According to DFT-PBEsol, a neutral vacancy on the In sublattice (7-fold site) in cubic In7Pt3 in Im-3m (supercell of 40 atoms, under indium-rich conditions) has an energy of formation of 1.75 eV.
At the MACE-MPA-0+D3(BJ) (machine-learned potential) level, Hf2SiGeO8 in P-4m2 shows a ΔE_mix vs. F-43m HfSiO4 and F-43m HfGeO4 of 2.014 meV per atom.
At the DFT (LDA) level, Te substituting for Se in Pb3S2Se in P-3m1 (1 in 4) (remark: doubtful) shows a lattice parameter c of 10.35 Å.
At the SevenNet-l3i5 (machine-learned potential) level, hexagonal Co12IrPd3 in P-6m2 shows a formation energy per atom of 0.05 eV/atom.